First-principles data

Ta2Pt3 (Cmcm) was studied in r2SCAN, where its crystallographic density D_x equals 19.33 g/cc, its average nearest-neighbour interatomic distance equals 2.724 Å, its lattice parameter along the a axis equals 14.22 Å, its lattice parameter b equals 4.893 Å, its lattice parameter c equals 4.678 Å and its average of the 12 shortest interatomic distances from the Ta site equals 2.864 Å.
Within SevenNet-l3i5 (machine-learned potential), CsLi3Ta4O12 (Im-3, cubic) is found to have a bulk modulus of 114 GPa.
Ga2SiGeO6 (P31m, trigonal) was studied in LDA, where its computed electronic band gap equals 3.0 eV.
BSiPN4 (R3, rhombohedral) was studied in HSE06, where its computed electronic band gap equals 5.7 eV.